Computed values

An O atom (bonded to 2 In and 2 Zn; 2.67 Å from the defect) at an O vacancy holding two H (charge +2; as one H on metal and a hydroxyl; the missing O was bonded to 2 In and 1 Zn; nearest metals In at 1.8 Å, Zn at 2.5 Å, Zn at 2.7 Å, In at 2.8 Å and Zn at 3.2 Å) in non-crystalline In–Ga–Zn oxide with [In]:[Ga]:[Zn] = 2:1:2 was studied in HSE06 on r2SCAN geometries (remark: such values missed their lab check; a learned potential made the glass; the structure isn't a minimum in HSE06; includes a lasting rearrangement of the glass), where its ¹⁷O quadrupolar coupling constant C_Q equals 2.67 MHz.